Hf2CuSi4 (Cmcm) / r²SCAN / lowest principal value of ρe-ph at 300 K from the r2SCAN functional: 16.65 μΩ·cm
BaCaGe (Pnma) / r²SCAN / formation energy per atom: -0.72 eV/atom
(NO2)TaF6 (Cmmm) / r2SCAN+rVV10 / formation energy per atom: -2.38 eV/atom
Bi10Te3 (R-3m) / r2SCAN+D4 / Γ_4ph/Γ_total of heat-carrying phonons at 300 K (r2SCAN, BTE): 27.1 % / r2SCAN BTE mean free path Λ50 at 50% thermal conductivity accumulation at 300 K: 17.2 nm
Ag2GeS3 (Cmc21) / HSE06+D3 / magnetic moment per atom: 0.00 Bohr magnetons per atom
Bi12RuO20 (I23) / HSE06 / theoretical bandgap energy: 2.06 eV
Y2CoIn8 (P4/mmm) / r²SCAN / current spin polarisation (positive for majority spin): 0.00 % / lowest Drude plasma frequency in any crystal direction: 2.82 eV / largest plasma energy ħω_p along any direction: 4.46 eV / resistivity–mean free path product: 20.2 10⁻¹⁶ Ω m² / (ρλ)_min (best transport axis): 16.7 10⁻¹⁶ Ω m² / resistivity–mean free path product along the least favorable axis: 35.2 10⁻¹⁶ Ω m²
ZrSiO3 (R-3) / r2SCAN+U+rVV10 / average volume per atom: 12.1 Å³ per atom
RbAu(SO4)2 (P-1) / HSE06+D3 / theoretical direct gap Eg^dir: 3.79 eV / ρ: 4.59 g/cm^3 / energy relative to the most stable decomposition products: -31 meV atom⁻¹
Ti2Nb3Mo4 (P-3m1) / r2SCAN, with independent particles / Im(ñ) of the film at 193 nm: 2.93 / real part of the film's complex refractive index at 193 nm: 0.89 / layer thickness d (OD = 3, λ = 193 nm): 38 nm
Gd2O2Te (I4/mmm) / r2SCAN, with HSE06's ε∞ / static relative permittivity: 22.4
CaMgS2 (R-3m) / HSE06 with spin-orbit coupling, on the junction's k-mesh / theoretical energy gap Eg of the crystal forming the junction (spin-orbit interaction included): 3.79 eV
2H-AgAlO2, temperature: 300, carriers: electrons, doping: 19 / r²SCAN / best-to-worst-axis S²σ ratio at 300 K from AMSET, at the electron concentration that maximizes the best-axis S²σ: 3.7 / maximum n-type thermoelectric figure of merit at 300 K for an assumed κL: 0.13 / electron deformation potential: 7.1 eV / ε∞ used in AMSET: 5.3 / static dielectric constant used in AMSET: 10.0
MgZr8 (C2/m) / r2SCAN, with independent particles / Im(ñ) of the film at 193 nm: 1.89 / real part of the film's complex refractive index at 193 nm: 0.85 / layer thickness d (OD = 3, λ = 193 nm): 61 nm
(20-1)-oriented Cr2TiTe4 surface (C2/m) / r²SCAN / γ_surf: 0.28 J/m^2
Rh7Ir2 (P-3m1) / vdW-DF-cx / average volume per atom: 13.7 Å³ per atom